InGaZnO4 with an amorphous structure, O atom (bonded to 1 In, 2 Ga and 2 Zn; 3.98 Å from the defect) at interstitial H (charge +1; as a hydroxyl; nearest metals Ga at 2.3 Å, Zn at 2.6 Å, In at 2.8 Å, In at 2.9 Å and In at 3.0 Å) by r²SCAN (remark: not checked against measurements; a learned potential made the glass; includes a lasting rearrangement of the glass; without the cell's charged background, about 0.2 eV higher per unit of positive charge; with the core hole its sign may differ) → ΔEB(O 1s, initial state) with respect to the pristine-film O average -0.42 eV, initial-state O 1s core-level shift (CLS) from the same atom's binding energy in the pristine structure -0.33 eV
gas-phase reaction MoCl4(thf)2 + H2 → MoHCl3(thf)2 + HCl, thf: tetrahydrofuran by transition-state theory on ωB97M-V//PBE0-D3(BJ) (remark: not checked against measurements; oxidative addition wasn't searched) → lg(k′/s⁻¹) at 200 °C and 100 Pa coreactant partial pressure, pseudo-first-order -10.2, lg(k′/s⁻¹) at 300 °C and 100 Pa coreactant partial pressure, pseudo-first-order -7.7, lg(k′/s⁻¹) at 400 °C and 100 Pa coreactant partial pressure, pseudo-first-order -5.9